Calculated properties

1. YScInN<sub>3</sub>, thin film exposing the (010) face, thickness t ≈ 7 Å (ordered-cell indices), Ga substitution at the outermost Y sites: PBE theoretical E<sub>gap</sub> 0.40 eV
2. CaSi2, (11-20) film, about 8 Å thick, with Sr for the outermost Ca: PBE work function Φ 3.29 eV
3. In<sub>5</sub>Ga<sub>2</sub>Sb<sub>7</sub> (R3m): PBE+D3(BJ) (remark: doubtful) electronic density of states near the Fermi level (within about 0.4 eV) 0.052 states/eV per atom
4. InGa<sub>2</sub>AlO<sub>6</sub> (R3), Pb<sub>In</sub>, 1 of 4 replaced: PBE+D3(BJ) (remark: doubtful) total spin moment m<sub>s</sub> of the cell 0.926 μB
5. (010)-oriented Zn<sub>5</sub>S<sub>3</sub>SeTe surface (Imm2), d<sub>slab</sub> = 7.9 Å: r2SCAN ionisation energy 5.38 eV
6. (100)-oriented anti-K2NiF4-type Sr<sub>4</sub>Sb<sub>2</sub>O surface, d<sub>slab</sub> = 9.9 Å: PBEsol average nearest-neighbor distance 2.814 Å, vertical distance between the film's topmost and bottommost nuclei 7.828 Å, minimum interatomic distance 2.454 Å
7. (001)-oriented CrB-type NbB surface, d<sub>slab</sub> = 6.3 Å: PBEsol electronic density of states near the Fermi level (within about 0.2 eV) 0.344 states/eV per atom
8. In2SiGeO7 (Imma): PBE direction-averaged hole mass m<sub>h</sub> (harmonic mean) 4.459 m0, arithmetic mean of the Voigt and Reuss shear moduli 81.22 GPa, Hill-averaged Young's modulus 215.4 GPa, highest zone-center phonon frequency of the computed cell 823.8 cm⁻¹, Poisson's ratio (Hill) 0.326, isotropic aggregate V<sub>P</sub> 6.998 km/s